First-principles data

At the GGA-PBEsol level, the band of the O-H stretch of hydrogen-bonded OH bonded to Si (the lower in wavenumber of 2 such; one mode per cell) at the reacting site after the step O-HfCl3* + glycol → O-HfCl2(OCH2CH2OH)* + HCl (earlier: HfCl4 binds at O-H and loses Cl as HCl) on (101) surface of α-cristobalite SiO2 with 4.9 Q³ silanols/nm² (in-plane cell area of 1.6 nm²) (remark: such values missed their lab check in r2SCAN+rVV10; another conformer than in r2SCAN+rVV10; the product may have lower forms) shows a harmonic frequency of 2982 1/cm.
According to rev-vdW-DF2, the band of the bend of SiH bonded to three Si (2 modes per cell) at the reacting site before the step Si-H* + SiPh(OMe)3 → Si-SiPh(OMe)2* + MeOH on H-terminated Si(100)-(2×1) (one H per dimer atom) (in-plane cell area of 1.2 nm²) has an intensity-weighted band centre (harmonic) of 592 1/cm.
According to rev-vdW-DF2, the band of the bend of OH bonded to two Hf (the 5th highest in wavenumber of 5 such; one mode per cell) at the reacting site after the step O-H* + TiCl4 → O-TiCl3* + HCl on hydroxylated (-111) surface of monoclinic HfO2 with 2.3 terminal OH/nm² and 2.3 bridging OH/nm² (in-plane cell area of 1.3 nm²) (remark: such values missed their lab check in r2SCAN+rVV10; the product may have lower forms) has a harmonic frequency of 642 1/cm.
At the rev-vdW-DF2 level, the band of the C-C stretch of CH2 bonded to C and Si (mixed with the rock of CH3 bonded to C; the higher in wavenumber of 2 such; one mode per cell) at the reacting site after the step N-H* + Si(nPr)(OMe)3 → N-Si(nPr)(OMe)2* + MeOH on β-Si3N4(0001) (NH2: 6.0 nm⁻², NH: 6.0 nm⁻²) (in-plane cell area of 1.5 nm²) (remark: such values missed their lab check in r2SCAN+rVV10; the product may have lower forms) shows a harmonic frequency of 1053 1/cm.
According to r²SCAN+rVV10, a loss peak (mostly the Ge-H stretch of GeH bonded to three Ge) in the infrared difference spectrum (after less before, reacting groups only, field normal to the surface, 20 cm-1 line width) of the step S-H* + MoO2Cl2 → S-MoO2Cl* + HCl on Ge(100)-(2×1), with one SH and one H on each dimer, and every SH on the same side of the row (1.3 nm² cell) (remark: the product may have lower forms) has a harmonic frequency of 2056 1/cm.
According to r²SCAN+rVV10, the band of the O-H stretch of weakly hydrogen-bonded OH bonded to two Ir (one mode per cell) at the reacting site after the step RuCp2 → C10H9Ru* + H* (RuCp2 dissociates at a C-H bond of a ring) on Ir(111), with a quarter layer of O in fcc hollows (2×2) (1.0 nm² cell) (remark: such values missed their lab check in r2SCAN+rVV10; the product may have lower forms) has a harmonic frequency of 3237 1/cm and a harmonic freq. (deuterated, H → D) of 2358 1/cm.
At the RPBE at r²SCAN's lattice level, the Ge_C–N_C pair in C [Fd-3m] (charge -1, Cs symmetry, local vibrational mode: the only one) shows a harmonic vibrational frequency of 1450 1/cm.